Computed values

Compound	Case	Method	Remark	Total electron impact ionisation cross-section at 100 eV [Å²]	Total electron impact ionisation cross-section at 200 eV [Å²]	Total electron impact ionisation cross-section at 500 eV [Å²]	Total electron impact ionisation cross-section at 1000 eV [Å²]
gaseous TiCl(OH)3	name: chlorotrihydroxotitanium	binary-encounter-Bethe (BEB) theory on Hartree-Fock orbitals with an ωB97M-V threshold	not checked against measurements; Hartree-Fock's electronic state may differ from DFT's	11.3	9.45	5.81	3.59
gaseous SiCl3(OAc)	name: (acetato)trichlorosilane	binary-encounter-Bethe (BEB) theory on Hartree-Fock orbitals with an ωB97M-V threshold	not checked against measurements	17.1	13.9	8.24	5.02
gaseous Cu(OH)2	name: dihydroxocopper	binary-encounter-Bethe (BEB) theory on Hartree-Fock orbitals with an ωB97M-V threshold	not checked against measurements; its ionization threshold is unsure; Hartree-Fock's electronic state may differ from DFT's	6.47	5.84	3.92	2.54
gaseous SiH2FBr	name: bromofluorosilane	binary-encounter-Bethe (BEB) theory on Hartree-Fock orbitals with an ωB97M-V threshold	not checked against measurements	7.68	6.07	3.57	2.16